Computed values

1. HfSiO4 [I41/amd], P on Si's site next to Ti on Hf's site, charge -2, spin 1/2, about C1 symmetry, nucleus: O with 1 Si at 1.62 Å, 1 Ti at 2.05 Å and 1 Hf at 2.21 Å, 2.05 Å from the atom with the most spin: HSE (remark: the sign means little, as η is near 1) CQ(¹⁷O) 2.57 MHz, asymmetry parameter of the electric-field-gradient (EFG) tensor 0.99
2. alpha-Al2O3 [#167], La incorporated on the Al sublattice adjacent to an interstitial Cu atom, charge +3, spin 1, about C1 symmetry, nucleus: O with 4 Al at 1.90 to 2.13 Å and 1 Cu at 1.92 Å, 1.92 Å from the atom with the most spin: r2SCAN on HSE06 geometries (remark: the sign means little, as η is near 1) CQ(¹⁷O) -3.39 MHz
3. HfZrO4 [Pc], Co on Hf's site, polar orthorhombic phase, Hf and Zr in alternate (001) planes, charge -2, spin 3/2, about C1 symmetry, nucleus: O with 1 Hf at 2.09 Å, 2 Zr at 2.11 to 2.19 Å and 1 Co at 2.26 Å, 2.26 Å from the atom with the most spin: DD-PBE0 on HSE06 geometries (remark: the sign means little, as η is near 1) CQ(¹⁷O) 0.95 MHz
4. MgO, Ga incorporated on the Mg sublattice adjacent to Sc incorporated on the Mg sublattice, charge +1, spin 1/2, about C2v symmetry, nucleus: O with 4 Mg at 2.02 to 2.14 Å and 1 Sc at 2.10 Å, 2.36 Å from the atom with the most spin, mean of 2 alike: r2SCAN on HSE06 geometries (remark: this charge is never the stable one) CQ(¹⁷O) 0.38 MHz, site spin magnetisation (Voronoi-cell integration) 0.095 electrons
5. monoclinic HfO2 [#14], C incorporated on the O sublattice adjacent to Ti incorporated on the Hf sublattice, charge -1, spin 1/2, on the O site with 4 Hf at a mean 2.20 Å, about C1 symmetry, nucleus: O with 3 Hf at 2.11 to 2.18 Å and 1 Ti at 2.31 Å, 2.55 Å from the atom with the most spin: r2SCAN on HSE06 geometries (remark: this charge is never the stable one) CQ(¹⁷O) -1.21 MHz, site spin magnetisation (Voronoi-cell integration) 0.064 electrons
6. baddeleyite (ZrO2), Ni incorporated on the Zr sublattice, charge -1, spin 1/2, about C1 symmetry, nucleus: O with 1 Ni at 1.87 Å and 2 Zr at 2.06 to 2.14 Å, 1.87 Å from the atom with the most spin: r2SCAN on HSE06 geometries CQ(¹⁷O) -5.64 MHz, site spin magnetisation (Voronoi-cell integration) -0.035 electrons